monoclinic BaO3Sb (C2/m) was studied in HSE06, where its Sb-site bond length averaged over the 6 nearest neighbours equals 2.124 Å.

AuSbO2 (C2/m) was studied in PBEsol, where its Sb-site bond length averaged over the 6 nearest neighbours equals 2.387 Å.